Calculated properties

Formula, System, Theory, Remark, C-H distance in the transition state (breaking bond) [Å], Magnitude of the transition state's imaginary frequency (rigid slab) [cm-1], Net Bader charge on the adsorbate in the transition state [e], Zero-point correction to the forward barrier [eV]
the reaction (CH3)3CNH2* → CH3C(CH2)(CH3)NH2* + H* on Mo(110) precovered with 2.3 acac per nm², "1.75 nm² cell, acac: acetylacetonate", rev-vdW-DF2, the layer has a lower arrangement that the search missed, 1.53, 1136, -0.28, -0.19